Simulation summary

| Compound | Symmetry | Case | Functional | Remark | Maximum spin magnetic moment on a single atom [μ_B] | observed |
|---|---|---|---|---|---|---|
| EuCl2 | Pnma | (010) surface, 4.4 Å film | DFT (PBEsol) | - | 6.872 | - |
| Cs4HClBr2 | P2/m | substitutional tellurium impurity at the bromine site (Te_Br) (site 2 of 2), substitution level 1/8 | HSE06 hybrid DFT | doubtful | 0.813 | - |
| ZnGdAsO | P4/nmm | - | BEEF-vdW | - | 6.738 | - |
| YFeF6 | C2/m | - | HSE06 hybrid DFT | - | 4.360 | - |
| Al2ZnSeTe3 | P1 | neutral missing zinc atom (v_Zn), 35 atoms per supercell | r2SCAN+D3(BJ) | - | 0.313 | - |
| VPt3S4Se4 | Pm | sheet, 2 layers | r2SCAN meta-GGA | - | 1.244 | - |
| pyrite-type FeF2 | - | - | DFT (PBEsol) | - | 3.547 | FeF2 (P42/mnm): ordered moment = 4 μB (for Fe, 23 K) |
| SnNiO3 | R-3 | (10-11) surface, 8.6 Å thick | r2SCAN meta-GGA | - | 1.673 | - |
| PdFeLa2O6 | R-3 | - | HSE06 hybrid DFT | not the ground state | 4.057 | - |
| TiYF6 | Fm-3m | (001) surface, 4.1 Å thick | HSE06 hybrid DFT | - | 0.742 | - |
| Cu2Ge3O8 | C2/m | (100) surface, 14.4 Å thick | DFT (PBEsol) | not the ground state | 0.646 | - |
| Mn2SrBaF12 | R-3m | - | AM05 | - | 2.610 | - |
| HgCd2SeTe2 | P3m1 | neutral missing mercury atom (v_Hg) (site 1 of 2), 36 atoms per supercell | DFT-LDA | - | 0.000 | - |
| Pd8Fe | I4/mmm | neutral oxygen interstitial defect (O_i), 27 atoms per supercell | HSEsol | - | 3.846 | - |
| 1T-NiLi2O2 | - | (0001) surface, 14.8 Å thick | HSE06 hybrid DFT | - | 1.690 | - |
| Co2CuAs2O8 | P-1 | (001) surface, 6.2 Å thick | DFT (PBEsol) | - | 2.540 | - |
| MnY2S4 | Cmc21 | - | DFT-LDA | not the ground state | 4.312 | - |
| NiPdF2 | R-3m | (11-20) surface, 4.3 Å thick | HSE06 hybrid DFT | - | 1.757 | - |
| GaCo2Ta | Fm-3m | - | DFT (PBEsol) | doubtful: the smearing may have much effect on the result | 0.980 | - |
| MgMnIn4Se8 | R3m | - | HSE12s | not the ground state | 4.651 | - |
| Ni5Fe | Cmmm | (010) surface, 5.2 Å thick | HSEsol | - | 3.304 | - |
| Al3Rh2Ti | - | thin (110)-oriented layer, slab thickness of about 8 Å, indexed in the ordered cell, Al atoms nearest the surface replaced with Ru | r2SCAN meta-GGA | doubtful | 2.213 | - |
| CoFe3Mn | Imm2 | - | HSEsol | doubtful: the result may owe much to the strain of another method's geometry | 3.497 | - |
| CrAgBaTe3 | P21/m | (001) surface, 9.5 Å thick | vdW-DF2 | - | 3.086 | - |